pristine monoclinic HfO2(-111), F atom (in C4F5; bonded to C, and to Hf of the surface) of reacted hexafluorobutadiene (split into C4F5 (on Hf and O) and F (on Hf)), areal coverage of 0.76 per square nanometer / r²SCAN ΔSCF on r²SCAN+rVV10 geometries (remark: not checked against measurements; other products may be lower) / F 1s CLS relative to the F atom bonded to C in gas-phase C4F6, d(F–C) 1.35 Å: -0.76 eV / initial-state part of the F 1s shift (relative to F bonded to C in gaseous C4F6, F-C 1.35 Å): 0.98 eV / final-state (screening) part of the F 1s shift (relative to F bonded to C in gaseous C4F6, F-C 1.35 Å): -1.74 eV